First-principles data

Task: estimate the PBEsol result for a sheet of BiSbSe2Te (both in-plane lattice constants changed by -2%).
Answer: energy relative to the unstrained cell 6.900 meV/atom and mean in-plane stress, positive in tension -1.818 N/m

Q: What does rev-vdW-DF2 give for LaLuO6Y2 in P3m1 (-1.5% (0001) biaxial strain) (remark: doubtful: it includes the strain energy of another functional's geometry)?
A: The energy relative to the unstrained cell is 4.063 meV/atom.